formula & space group & case & method & energy relative to the unstrained cell [meV/atom] & mean in-plane stress, positive in tension [GPa] \\
\hline
alpha-cristobalite SiO2 & P41212 & +0.5% biaxial strain in the (001) plane & r2SCAN & -0.094 & 0.288 \\